First-principles data

r2SCAN+SOC run on Sc2Pd2Ge3 (space group Cmcm), (110) surface, 7.8 Å film (remark: doubtful: it includes the strain energy of another functional's geometry) finished: surface energy = 1.40 J/m2
DFT-PBEsol run on (010)-oriented As3 Ge1 In1 Zn1 surface (space group Cm), 4.1 Å film finished: surface energy = 0.49 J/m2